DFT results

With r²SCAN+rVV10 with HSE06 band edges, we obtain for the 2D heterostructure WTeS/tungsten disulfide (remark: this method failed a lab check: barrier for holes) a valence band offset (WS2 relative to WTeS) of 0.174 eV.

Calculations on PtSeTe on HfS2 with r²SCAN+rVV10 with HSE06 band edges (remark: unreliable, as it has next to no gap; this method failed a lab check: barrier for holes) yield a valence band offset (HfS2 relative to PtSeTe) of -1.89 eV.

Calculations on the 2D heterostructure yttrium oxyiodide/MoSeTe with r²SCAN+rVV10 with HSE06 band edges (remark: this method failed a lab check: barrier for holes) yield a valence band offset (MoSeTe relative to YOI) of 1.90 eV.

Calculations on the 2D heterostructure hafnium diselenide/molybdenum disulfide with r²SCAN+rVV10 with HSE06 band edges (remark: this method failed a lab check: barrier for holes) yield a valence band offset (MoS2 relative to HfSe2) of -0.364 eV.

With r²SCAN+rVV10 with HSE06 band edges, we obtain for the 2D heterostructure Mo0.75W0.25Te2/WSSe (remark: this method failed a lab check: barrier for holes) a valence band offset (WSSe relative to Mo0.75W0.25Te2) of -0.215 eV.

Calculations on the 2D heterostructure MoSi2N4/MoSTe with r²SCAN+rVV10 with HSE06 band edges (remark: this method failed a lab check: barrier for holes) yield a valence band offset (MoSTe relative to MoSi2N4) of 1.29 eV.

Calculations on the 2D heterostructure molybdenum ditelluride/In2Se3-up with r²SCAN+rVV10 with HSE06 band edges (remark: unreliable, as it has next to no gap; this method failed a lab check: barrier for holes) yield a valence band offset (In2Se3-up relative to MoTe2) of -1.29 eV.

Calculations on the 2D heterostructure Bi2Te2Se/gallium selenide with r²SCAN+rVV10 with HSE06 band edges (remark: this method failed a lab check: barrier for holes) yield a valence band offset (GaSe relative to Bi2Te2Se) of -0.707 eV.

With r²SCAN+rVV10 with HSE06 band edges, we obtain for the 2D heterostructure cadmium bromide/HfSSe (remark: this method failed a lab check: barrier for holes) a valence band offset (HfSSe relative to CdBr2) of 1.70 eV.

With r²SCAN+rVV10 with HSE06 band edges, we obtain for the 2D heterostructure WSSe/MoTeSe (remark: this method failed a lab check: barrier for holes) a valence band offset (MoTeSe relative to WSSe) of -0.517 eV.

Calculations on SrFI on MoO3 with r²SCAN+rVV10 with HSE06 band edges (remark: unreliable, as it has next to no gap; this method failed a lab check: barrier for holes) yield a valence band offset (MoO3 relative to SrFI) of -2.35 eV.

Calculations on the 2D heterostructure PtTeSe/PtSTe with r²SCAN+rVV10 with HSE06 band edges (remark: this method failed a lab check: barrier for holes) yield a valence band offset (PtSTe relative to PtTeSe) of 0.425 eV.